Simulation summary

monoclinic HfO2 (P21/c), Sn on Hf's site next to interstitial N, charge +3, C1 symmetry, local vibrational mode: the highest of 2 by PBEsol at r2SCAN's lattice (remark: its lab check passed, but had no case like this; the structure may be metastable in r2SCAN) → harmonic frequency calculated in the 96-atom host supercell with one k-point 1018 cm^-1
Ge(100)-2×1 saturated with one OH and one H per dimer (OH groups aligned on one side of the row), band of the C-C stretch of CH3 bonded to C (mixed with the N-C stretch of CH3 bonded to N; rock of CH3 bonded to C; the lower in wavenumber of 2 such; one mode per cell) at the reacting site after the step O-H* + Hf(NEtMe)4 → O-Hf(NEtMe)3* + HNEtMe, in-plane cell area of 1.3 nm² by rev-vdW-DF2 (remark: the product may have lower forms) → harmonic normal-mode frequency 978 cm^-1
otherwise H-passivated Si(001)-(2×1) surface, gain peak (mostly the scissor of BH2 bonded to Ge and Si) in the infrared difference spectrum (after less before, reacting groups only, field normal to the surface, 20 cm-1 line width) of the step BH3(g) → BH2* + H* (at the two atoms of one dimer (bare Si and bare Ge)), in-plane cell area of 2.4 nm² by r2SCAN+rVV10 (remark: the product may have lower forms) → harmonic normal-mode frequency 1076 cm^-1
gaseous NiO2⁻, quartet, anion of: nickel dioxide by ωB97X-D3(BJ) (remark: a ground state's spin is unsure) → ω_harm (mode 1 of 4, numbered by increasing wavenumber) 172 cm^-1, ω_harm (mode 2 of 4, numbered by increasing wavenumber) 172 cm^-1, ω_harm (mode 3 of 4, numbered by increasing wavenumber) 805 cm^-1, ω_harm (mode 4 of 4, numbered by increasing wavenumber) 882 cm^-1